First-principles data

compound & symmetry & system & method & remark & result \\
\hline
Hf3SnO8 & I-42m, no. 121 & - & r2SCAN+SOC & - & hole mass (harmonic mean over directions) 1.605 m_e \\
Pb5SSe4 & Immm & - & PBE & doubtful & hole mass (harmonic mean over directions) 0.136 m_e \\
WO3 & Pbca, no. 61 & - & PBE & doubtful & hole mass (harmonic mean over directions) 1.676 m_e \\
Sc3GaAlN5 & Cm & - & PBEsol & - & hole mass (harmonic mean over directions) 0.459 m_e \\
Hf2PtS5Se & - & 2D form & PBEsol & - & hole mass (harmonic mean over directions) 0.307 m_e \\
Hf2Sn3O10 & Cmmm, no. 65 & - & PBE & - & hole mass (harmonic mean over directions) 1.805 m_e; shear modulus (Hill average) 90.84 GPa; Young's modulus (Hill average) 234.2 GPa \\
MgZn2Te3 & Imm2, no. 44 & - & PBEsol & - & hole mass (harmonic mean over directions) 0.248 m_e \\
InGa3P4 & R3m, no. 160 & - & RPBE & - & hole mass (harmonic mean over directions) 0.224 m_e \\
cubic perovskite KNiF3 & Pm-3m, no. 221 & under uniaxial strain of -1.2% in the [110] direction & PBE+U & doubtful & hole mass (harmonic mean over directions) 6.180 m_e \\
Sc3SbSeTe5 & Cm, no. 8 & - & PBEsol & - & hole mass (harmonic mean over directions) 0.347 m_e \\
MgMnTe2 & Pmn21 & - & PBE & not the ground state & hole mass (harmonic mean over directions) 0.339 m_e; largest spin moment on one atom 4.338 μB \\
SrGa2O4 & Cc & - & mBJ & - & hole mass (harmonic mean over directions) 2.027 m_e \\